Computed values

Task: estimate the r²SCAN result for YFe4As2(100) surface (P42/mnm, No. 136) (3.6 Å thin film).
Answer: net spin moment 1.6 Bohr magnetons per atom

Task: estimate the SevenNet-0 (machine-learned potential) result for V4NiGa (Cmmm, No. 65).
Answer: lowest optical-branch frequency at the BZ center (negative for an imaginary mode) 49.88 cm⁻¹

Task: estimate the PBEsol+D3 result for CsNaPH (P3m1, No. 156) (remark: doubtful: it includes the strain energy of another functional's geometry).
Answer: formation energy per atom -0.4 eV/atom

Q: What does HSE give for LiMgWPd9 (I4/mmm, No. 139)?
A: The DOS within ~0.4 eV of EF is 0.469 states/eV per atom and the energy relative to the composition-weighted average of Mg2WPd9 and Li2WPd9 in their P4/mmm forms is 3.511 meV atom⁻¹.